Computed values

tetragonal LiYB4H16 (space group P-42m), F(i) (q = 0), 44-atom cell, from the pure elements | DFT (r2SCAN) (remark: doubtful: it includes the strain energy of another functional's geometry) | E_form -0.63 eV
Ag2Cu3NiSn2 (space group Pmm2), neutral Ni-on-Ag antisite, 32-atom cell, from the pure elements | hybrid DFT (HSE06) (remark: doubtful: it includes the strain energy of another functional's geometry) | E_form -0.34 eV